## matlockite-type SrFCl (P4/nmm), +3% uniaxial strain along [100]
PBE0@PBE results
calculated band gap: 8.12 eV